Calculated properties

| Crystal | Symmetry | Case | Method | Computed energy band gap [eV] | lab value |
|---|---|---|---|---|---|
| GeSiO4 | C2221 | - | HSE06@PBE | 6.12 | - |
| InAgTe₂ (11-20) surface | R3m | 9.2 Å slab | DFT (PBEsol) | 0.68 | bulk InAgTe2 (chalcopyrite, I-42d): band gap 0.95 eV |
| HfZrSe4 | P21/m | (010) surface, 7.9 Å film | DFT (r2SCAN) | 1.09 | - |
| Bi₄Se₃S₂Te | Cm | - | DFT (LDA) | 0.16 | - |
| cubic SrF₂ (111) surface | Fm-3m | 13.3 Å slab | HSEsol | 8.32 | - |
| InBPSb | P3m1 | - | PBE0@PBE | 1.43 | - |
| Zr₄CAs₄ (100) surface | I4/mmm | 4.6 Å slab | DFT (PBEsol) | 0.56 | - |
| baddeleyite TiO₂ (001) surface | - | 10.0 Å slab | DFT (LDA) | 2.59 | bulk TiO2 (phase not stated): band gap 3.2 eV (pure) |
| InScN₂ | C2/m | - | hybrid DFT (HSE06) | 2.61 | - |
| CdAu₂Ca | - | (110)-oriented film, around 7 Å in thickness | DFT (LDA) | 0.00 | - |
| Sn2SSe | R-3m | (11-20) surface, 4.2 Å film | hybrid DFT (HSE06) | 1.90 | - |
| V₃S₄ | P6₃/m | - | rev-vdW-DF2 | 0.00 | - |
| Ta₆Ti | R-3 | - | vdW-DF-cx | 0.00 | - |
| MgCdSnGeO6 | R3 | - | HSE06@PBE | 3.15 | - |
| Mo₂Se₃Te | - | 2D form | RPBE | 1.33 | - |
| L12 Pd₃La (111) surface | - | 4.8 Å slab | DFT (r2SCAN) | 0.00 | bulk Pd3La (Pm-3m): band gap 0 eV (a metal, no gap) |